Simulation summary

Task: estimate the HSE06 on r2SCAN geometries result for an O atom (bonded to 3 In and 1 Ga; 2.30 Å from the defect) at interstitial H (charge -1; as H on metal; nearest metals Ga at 1.6 Å, In at 2.7 Å, Ga at 2.7 Å, Ga at 2.9 Å and Zn at 2.9 Å) in underdense amorphous InGaZnO4 of density 5.24 g/cm³ (remark: such values missed their lab check; a learned potential made the glass; usually not the lowest form at this charge).
Answer: ¹⁷O C_Q 4.42 MHz